Simulation summary

BaFeRuO6 [No. 149]; PBEsol (remark: doubtful); calculated band gap: 0.00 eV
Cd3NCl2I [No. 6]; DD-r²SCANH; calculated band gap: 2.62 eV